DFT results

formula	system	method	remark	Sc 2p core-level binding energy shift relative to substitutional Sc on the Ga site in charge state 0 [eV]	initial-state contribution to the Sc 2p core-level shift relative to substitutional Sc on the Ga site in charge state 0 [eV]	final-state screening term in ΔE$_{B}$(Sc 2p) relative to Sc_Ga(q = 0) [eV]
GaN	Zn dopant on a Ga site neighboring a Sc dopant on a Ga site, charge -1, atom: Sc with 4 N at 2.03 to 2.07 Å, part of the defect	r²SCAN ΔSCF	such values missed their lab check, which had only other elements	-0.55	-0.53	-0.02